DFT results

| Compound | Symmetry | System | Method | Remark | Result |
|---|---|---|---|---|---|
| Ti2CdBr4 | C2/m | - | PET-OMat-S (machine-learned potential) | doubtful: it relaxed to a cell whose proportions differ from the given one's by over 8% | formation energy from the elements -1.02 eV per atom |
| SrRuFeO6 | P-31c | - | hybrid DFT (HSE06) | - | largest atomic spin magnetic moment 2.749 Bohr magnetons |
| YSc4GaN6 | P3m1 | at the lattice parameters of YSc4InN6 | MACE-MPA-0 (machine-learned potential) | - | bulk modulus K 150 GPa |
| Na2PtF6 | P-3m1 | - | DFT (PBEsol) | doubtful | static ε_r 25.1 |
| C14H24N2NiO15P4 | C2/c | external pressure of 1 GPa | LDA+U | - | largest atomic spin magnetic moment 1.718 Bohr magnetons |
| ordered HgS0.25Se0.5Te0.25 | R3m | (10-10) in-plane biaxial strain of +1.5% | SevenNet-0 (machine-learned potential) | - | volume per atom 31.6 Å³ per atom |
| Ga2STe2 | Imm2 | -1.5% biaxial strain in the (100) plane | TASK | - | theoretical minimum direct energy gap 2.502 eV |
| ordered Sr0.2Ca0.8Ag | P4/mmm | - | DFT (PBEsol) | - | a-axis length 3.706 Å; c lattice constant 18.20 Å; crystallographic density D_x 5.232 g/cc; mean nearest-neighbour distance 3.164 Å |